DFT results

- NaMn(CO$_3$)(PO$_4$) [P2$_1$, #4]: r2SCAN+U hole mass (along b) 2.5 m_e, hole mass (at 29° from [10−1]) 21 m_e, hole mass (at 2° from [101]) 40 m_e
- Sr$_2$Zn$_5$Sn$_3$ [Ibam, #72]: DFT-r2SCAN interband ε2 (0.5 eV) 64, interband ε2 (0.75 eV) 36, interband ε2 (1 eV) 22, interband ε2 (1.25 eV) 18, interband ε2 (1.5 eV) 21, interband ε2 (2 eV) 27
- Ca$_2$MgSnN [P4/mmm, #123]: DFT-r2SCAN mean Bader basin volume (Ca) 13.8 Å³, mean Bader basin volume (Mg) 7.1 Å³, mean Bader basin volume (Sn) 49.0 Å³, mean Bader basin volume (N) 21.7 Å³
- CrFeCo$_2$ [P4/mmm, #123]: DFT-r2SCAN field gradient Vzz (Co) 1.29 ×10²¹ V/m², field gradient's asymmetry (Co) 0.23, quadrupole coupling size (Co) 13.1 MHz, highest NQR line (Co) 2.79 MHz
- CaIrAl$_4$Si$_2$ [P4/mmm, #123]: DFT-r2SCAN (remark: metallic, and in good metals electrons carry most of the heat) electronic thermal conductivity by Wiedemann Franz at 300 K 25 W/(m K), bulk over shear modulus 1.73, longitudinal sound speed 6.27 km/s, transverse sound speed 3.58 km/s, mean sound speed 3.98 km/s, Debye temperature 453 K, minimum lattice thermal conductivity 1.1 W/(m K)
- InAsSe3 [C2/m]: r2SCAN+SOC valence spin splitting 0.00 meV, valence spin splitting coefficient α 0.00 eV Å, conduction spin splitting 0.00 meV, conduction spin splitting coefficient α 0.00 eV Å
- TlDyTe$_2$ [R$\bar{3}$m, #166]: r2SCAN+rVV10 bulk modulus 37 GPa
- Ga(IO$_3$)$_3$ [P6$_3$, #173]: r2SCAN shifted to the HSE06 gap refractive index at long wavelengths 2.00, electronic permittivity 4.00, refractive index at 589 nm 2.05, birefringence at long wavelengths 0.140, birefringence at 589 nm 0.154, Abbe number 27
- Zn$_4$InSn [F$\bar{4}$3m, #216]: DFT-r2SCAN energy of formation 0.15 eV per atom
- NiPSe$_3$ [R$\bar{3}$, #148]: r2SCAN+rVV10 mean electron mass 1.90 electron masses
- Hf$_2$MnCu [P4/mmm, #123]: DFT-r2SCAN mean interband ε2 from 800 to 2500 nm 36
- SrPd2Sb2 [P4/nmm]: DFT-r2SCAN electrons per atom (filled shells, Pd 4d) 9.4, band centre from the Fermi level (filled shells, Pd 4d) -3.28 eV, electrons per atom (filled shells, Sb 5s) 1.7, band centre from the Fermi level (filled shells, Sb 5s) -9.60 eV, electrons per atom (filled shells, Sb 5p) 3.7, band centre from the Fermi level (filled shells, Sb 5p) -3.26 eV
- TmRhIn [P$\bar{6}$2m, #189]: DFT-r2SCAN colour CIELAB (L*) 74, colour CIELAB (a*) 4, colour CIELAB (b*) -6, colour CIELAB (C*) 7
- CuGeTe$_4$ [C2/m, #12]: r2SCAN+rVV10 states at Fermi level with spin-orbit coupling 0.55 per eV per atom
- NdRu2B2 [Fddd]: DFT-r2SCAN volume 14.8 Å³ per atom
- KNpVBr$_6$ [P$\bar{3}$1c, #163]: r2SCAN+U energy above hull 42 meV/atom, density 4.18 g/cm³